{"formula": "Mo3Nb4Rh", "sg": "Pmmm", "xc": "HSE12", "density of states within about 0.4 eV of the Fermi level [states/eV per atom]": 0.422}
{"formula": "CrNb5", "sg": "Cmmm", "xc": "r2SCAN", "density of states within about 0.4 eV of the Fermi level [states/eV per atom]": 1.203}
{"formula": "GeTiV(100) slab", "sg": "Pnma", "case": "13.2-Å-thick slab", "xc": "PBEsol", "remark": "doubtful: the cells may be in different spin or electronic states, so their differences needn't come from the stated change", "density of states within about 0.2 eV of the Fermi level [states/eV per atom]": 0.816}
{"formula": "CdAs2 (cadmium diarsenide)", "sg": "I4122", "case": "point defect Li_{Cd}, on 1 of 8 sublattice sites", "xc": "LAK", "remark": "doubtful: it includes the strain energy of another functional's geometry", "substitution energy [eV]": 0.09}
{"formula": "BrHORb2(010) slab", "sg": "P21/m", "case": "8.8-Å-thick slab", "xc": "PBEsol+D3(BJ)", "ionization energy [eV]": 4.77}
{"formula": "AgInScY", "sg": "F-43m", "case": "point defect Y_{In}^{0}, 32-atom simulation cell, with respect to the elemental phases", "xc": "PBEsol", "defect formation energy [eV]": 2.76}
{"formula": "LaRh6SbSi3", "sg": "P-6m2", "case": "point defect Al_{Si}, on 1 of 9 sublattice sites", "xc": "PBEsol", "density of states within about 0.4 eV of the Fermi level [states/eV per atom]": 0.409}
{"formula": "CoPtZn2", "sg": "Fm-3m", "case": "Ga substituting for Zn, 1 in 16", "xc": "LDA", "remark": "doubtful", "density of states within about 0.4 eV of the Fermi level [states/eV per atom]": 0.632}
{"formula": "AlInPSb", "sg": "Cm", "case": "point defect Vac_{Al}^{0} (site 3 of 4), 32-atom simulation cell, with respect to the elemental phases", "xc": "r2SCAN", "defect formation energy [eV]": 2.93}
{"formula": "Sc6Zr3S2O", "sg": "C2/m", "xc": "MACE-MPA-0 (machine-learned potential)", "energy of formation [eV/atom]": -1.00}
{"formula": "Pb5STe4", "sg": "C2/m", "xc": "PET-MAD-S 1.6 (machine-learned potential)", "shear modulus (Hill average) [GPa]": 20.86, "Young's modulus (Hill average) [GPa]": 53.54, "Poisson's ratio (Hill average)": 0.283, "longitudinal speed of sound in a polycrystal [km/s]": 2.960, "transverse speed of sound in a polycrystal [km/s]": 1.628, "elastic Debye temperature [K]": 167.9}
{"formula": "C4Co3Nb", "sg": "Pm-3m", "xc": "PET-OMat-S (machine-learned potential)", "elastic Debye temperature [K]": 608.4}
{"formula": "GePt5", "sg": "C2/m", "xc": "PET-MAD-S 1.6 (machine-learned potential)", "lowest optical phonon at the zone centre (negative if imaginary) [cm⁻¹]": 45.85}
{"formula": "Mg3Al2GeO8", "sg": "Cm", "case": "neutral O vacancy (site 6 of 8), 28-atom cell", "xc": "RS-DDH", "remark": "doubtful", "calculated widest gap near the Fermi level [eV]": 2.871}
{"formula": "BaCuZn2(11-20) slab", "sg": "R3m", "case": "8.6-Å-thick slab", "xc": "PBEsol", "work function [eV]": 3.05}
{"formula": "HgPb2S5Sn2", "sg": "Cm", "case": "point defect Cl_{S} (site 5 of 5), on 1 of 15 sublattice sites", "xc": "r2SCAN", "lattice constant a [Å]": 7.424, "lattice constant b [Å]": 4.184, "lattice constant c [Å]": 17.06, "mean distance from the doped site to its 6 nearest neighbours [Å]": 3.132, "change in volume per atom [%]": 2.182}
{"formula": "DyGeTi", "case": "(001) slab, approximately 8 Å thick, with Lu on the outermost Dy sites", "xc": "HSE06", "calculated band gap [eV]": 0.00}
{"formula": "La3Te4", "sg": "I-43d", "case": "point defect I_{Te}, on 1 of 16 sublattice sites", "xc": "r2SCAN", "substitution energy [eV]": 0.81}
{"formula": "AsIn2Sb", "sg": "P4/nmm", "case": "point defect N_{As}, on 1 of 8 sublattice sites", "xc": "r2SCAN+D3(BJ)-ATM", "substitution energy [eV]": 1.94}
{"formula": "magnesium aluminum oxide spinel", "case": "point defect In_{Mg}, on 1 of 8 sublattice sites", "xc": "HSE06", "calculated widest gap near the Fermi level [eV]": 5.040, "calculated gap between filled and empty levels [eV]": 0.903, "net spin moment of the cell [μB]": 1, "largest spin moment on one atom [μB]": 0.157}
{"formula": "Ag5Au3In4", "sg": "P3m1", "case": "point defect Vac_{Ag}^{0} (next to 12 Ag), 48-atom simulation cell, with respect to the elemental phases", "xc": "PBEsol", "defect formation energy [eV]": 1.11}
{"formula": "rutile MgF2", "sg": "P42/mnm", "case": "O substituting for F, 12.5% O", "xc": "r2SCAN", "calculated gap between filled and empty levels [eV]": 2.245}
{"formula": "AlCaPt(100) slab", "sg": "P4/nmm", "case": "4.2-Å-thick slab", "xc": "r2SCAN", "remark": "doubtful", "density of states within about 0.2 eV of the Fermi level [states/eV per atom]": 0.580}
{"formula": "2H-copper aluminum oxide", "sg": "P6₃/mmc, No. 194", "case": "boron replacing copper, 1 in 8", "xc": "r2SCAN0", "calculated widest gap near the Fermi level [eV]": 2.904, "calculated gap between filled and empty levels [eV]": 2.904}
{"formula": "Cs2NbCl4Br2", "sg": "I4/mmm", "xc": "r2SCAN", "density of states within about 0.4 eV of the Fermi level [states/eV per atom]": 0.838, "shear modulus (Hill average) [GPa]": 6.53, "Young's modulus (Hill average) [GPa]": 16.68, "elastic constant C11 [GPa]": 23.53, "elastic constant C12 [GPa]": 6.10, "elastic constant C13 [GPa]": 8.98}
{"formula": "Bi2Se2Te", "sg": "Cm", "xc": "r2SCAN+D3(BJ)", "energy of formation [eV/atom]": -0.37, "expt.": "Bi2Se2Te (R-3m): formation enthalpy = -0.265 eV/atom"}
{"formula": "Nb5Si4", "sg": "P63/mcm", "case": "point defect As_{Si} (8-fold site), on 1 of 16 sublattice sites", "xc": "r2SCAN+SOC", "density of states within about 0.4 eV of the Fermi level [states/eV per atom]": 0.524}
{"formula": "body-centered cubic strontium(111) slab", "case": "5.4-Å-thick slab", "xc": "PET-OMAD-S (machine-learned potential)", "surface energy [J/m2]": 0.38}
{"formula": "Ag2BaGeS4(001) slab", "sg": "I222", "case": "4.0-Å-thick slab", "xc": "PBEsol", "electron affinity [eV]": 3.67}
{"formula": "CsKNa2Te2(11-20) slab", "sg": "P-3m1", "case": "10.7-Å-thick slab", "xc": "r2SCAN", "ionization energy [eV]": 4.07}
{"formula": "YNbO4", "sg": "P2/c", "xc": "HSE06", "shortest distance between two atoms [Å]": 1.845}
{"formula": "KLiSe", "sg": "P4/nmm", "xc": "vdW-DF2", "shear modulus (Hill average) [GPa]": 15.06, "Young's modulus (Hill average) [GPa]": 37.53, "elastic constant C11 [GPa]": 47.26, "elastic constant C12 [GPa]": 11.82, "elastic constant C13 [GPa]": 16.26, "elastic constant C33 [GPa]": 38.50}